Computed values

HSE06 on r²SCAN geometries gives an In atom (bonded to 6 O; 2.65 Å from the defect) at interstitial H (charge -1; as a hydroxyl; nearest metals Ga at 2.2 Å, In at 2.6 Å, In at 2.6 Å, Zn at 2.9 Å and In at 3.4 Å) in a-InGaZnO4 model prepared by cooling at 270 K/ps (remark: such values missed their lab check, which had only other elements; a learned potential made the glass; it may ionize in a larger cell; metals trap two of the electrons, and in HSE06 such forms are almost never as stable as charge +1) a ¹¹⁵In C_Q of 176 MHz. ωB97M-V//ωB97X-D3(BJ) predicts that the gas-phase dissociation HfCl3(acac)⁻ → HfCl2(acac) + Cl⁻ (acac: acetylacetonato) (remark: not checked against measurements) has a dissociation energy D_0 of 2.49 eV. DD-PBE0 on HSE06 geometries gives the Li_In defect in bixbyite In2O3 [Ia-3, No. 206] (charge -1, spin 1/2, on the In site with 6 O at a mean 2.19 Å, about C1 symmetry, nucleus: In with 6 O at 2.09 to 2.28 Å, 2.28 Å from the atom with the most spin) (remark: this charge is never the stable one) an e²Qq/h of ¹¹⁵In of 183 MHz and an integrated spin magnetization in the atom's Voronoi volume of -0.005 electrons. PBE0-D3(BJ) on r²SCAN+rVV10 geometries predicts that one Ne atom in amorphous sp²-bonded BN (at one cell's bottleneck, in a ring of 9 B and 9 N atoms, centred 2.17 Å from the nearest atom of the undisturbed glass, closest contact Ne to N 2.36 Å) (remark: not checked against measurements; the glass is a bond-switching model) has a bottleneck energy of the easiest permeation path through the glass, relative to the permeant in vacuum of 0.57 eV. PW6B95-D3(BJ)//ωB97X-D3(BJ) predicts that the gas-phase protolysis IrF6 + HCl → IrClF5 + HF (remark: the same calculation in ωB97M-V missed its lab check on transition metals' reaction enthalpies; strong spin-orbit coupling is left out) has a ΔH_rxn at 298 K of -39.6 kJ mol⁻¹. PBEsol predicts that YAgSn [P6_3mc, No. 186] (r2SCAN-optimized geometry) has a ⟨vF⟩ of 5.38 ×10⁵ m/s. ωB97M-V//r²SCAN+rVV10 gives GaEt3 adsorbed on Si(100)-(2×1), with one F on each dimer atom (coverage 0.85 per nm², reacted: split into GaC4H10F (with F from the surface, unbound) and C2H5 (on Si), 1 Ga-C bond opened) (remark: not checked against measurements; other products may be lower) an E_ads for reactive adsorption from the gas phase (negative if exothermic) of -1.80 eV. LDA predicts that an antiparallel bilayer of SnSe2 in AbC AcB stacking (sites lettered from the bottom, anions in capitals, doped by two symmetric gates, carriers at 300 K, atoms held fixed, steps are vacuum above minus below, each extrapolated to the plane midway between the outermost atoms) (remark: the same calculation in r2SCAN+rVV10 missed its lab check) has an electrostatic potential step Δφ at a 2D hole density of 3×10¹³ cm⁻² of 22.4 mV, an electrostatic potential step Δφ at a 2D hole density of 1×10¹³ cm⁻² of 31.9 mV, an electrostatic potential step Δφ at a 2D hole density of 0.3×10¹³ cm⁻² of 36.8 mV, a step in electrostatic potential with no mobile charge carriers of 39.2 mV, a potential step ΔV at 0.3×10¹³ cm⁻² electron doping of 34.7 mV and a potential step ΔV at 1×10¹³ cm⁻² electron doping of 24.8 mV. r²SCAN+rVV10 predicts that RuO4 adsorbed on a full inhibitor layer of butylphosphonic acid (bound by BuPO3H2 → PC4H10O3* + ½ H2; 5.6 per nm²), less one molecule per cell, on bare TiN(100) surface (in-plane cell area 1.78 nm²) (remark: not checked against measurements; its electronic state is in doubt; the adsorbed precursor is ionized, so this holds only at about one per cell) has a molecular adsorption energy, E(surface + molecule) − E(surface) − E(molecule) of -1.53 eV. HSE06 gives the F_O defect in cubic Y2O3 (charge 0, spin 1/2, about C1 symmetry, nucleus: O with 4 Y at 2.22 to 2.29 Å, 2.22 Å from the atom with the most spin) (remark: this charge is never the stable one) a ¹⁷O HFC principal value Aii (lowest in magnitude) of -9.68 MHz, a ¹⁷O HFC principal value Aii (second largest in magnitude) of -10.1 MHz, a ¹⁷O principal hyperfine coupling constant (largest in magnitude) of -18.5 MHz and a core correction A1c to the ¹⁷O Fermi-contact hyperfine coupling of 1.53 MHz. LDA gives the 8-formula-unit SrTiO3 perovskite supercell with 2 Sn substituted for Ti (one quasi-random cell, stress-free, space group Cmc21, pseudocubic axes a ≤ b ≤ c, single domain at 0 K and fixed strain) (remark: the same calculation in r2SCAN+rVV10 missed its lab check; functionals disagree over twofold along one direction; the cell is polar, so this may be a frozen ferroelectric's response; omits the quantum motion that keeps real SrTiO3 non-polar) a smallest principal component of the static permittivity tensor of 95.3, an intermediate principal value of the static permittivity tensor of 147 and a maximum principal static relative permittivity of 263. DD-PBE0 on r²SCAN geometries gives an Ru atom inserted into amorphous MgSiO3 (q = +1, EF = Eg/2 above the VBM, average of the lowest-energy sites of all cells) (remark: not checked against measurements; a learned potential made the glass; the glass settled further in some cells) a solution energy relative to a free Ru atom of -2.66 eV. PBEsol predicts that substitutional Si at the Hf site in an amorphous HfO2 stack between TiN(001) electrodes with 5.2 extra O/nm² (3.1 Å from the electrode's outer plane at interface 1, in the amorphous HfO2, at a site bonded to 1 N + 7 O, 8.6×10¹³ per cm²) (remark: one site in one model; the defect moves or rebonds away from this site; not checked against measurements) has a defect formation energy at the electrode's Fermi energy, with chemical potentials taken from Si and hcp Hf of 2.93 eV. PBEsol gives AlN with dual cation substitution by Ca (4.17%) and Si (4.17%) in the layered-hexagonal (h-BN-type) phase, layers held planar (σ = 0, single SQS configuration, Al44Ca2Si2N48) (remark: not checked against measurements) a ΔE relative to wurtzite of 203.3 meV per formula unit. scalar-relativistic r²SCAN predicts that the isolated neutral B–Hg diatomic system (putative electronic ground state) has a highest occupied one-electron energy level at an internuclear separation of 1.1 Å of -4.55 eV, a highest occupied one-electron energy level at an internuclear separation of 1.2 Å of -4.62 eV, a highest occupied one-electron energy level at an internuclear separation of 1.3 Å of -4.67 eV, a highest occupied one-electron energy level at an internuclear separation of 1.4 Å of -4.69 eV, a highest occupied one-electron energy level at an internuclear separation of 1.5 Å of -4.69 eV and a highest occupied one-electron energy level at an internuclear separation of 1.6 Å of -4.67 eV. r²SCAN+rVV10 predicts that the reaction O-H* + GeH4 → O-GeH3* + H2 on OH-terminated amorphous SiO2 (4.1 OH nm⁻²) (in-plane cell area 1.45 nm²) (remark: this method missed its lab check on barriers; one patch of a glass that a learned potential made; the slab has a lower form) has a ΔETS (vs. separated reactants) of 1.39 eV.